1. MgTlInSnS4 [I222]: DFT (PBEsol) (remark: doubtful: the cell and its end members may not have kept one structure) alloy formation enthalpy from the I-42m parent compounds MgTl₂SnS₄ and MgIn₂SnS₄ 1.049 meV atom⁻¹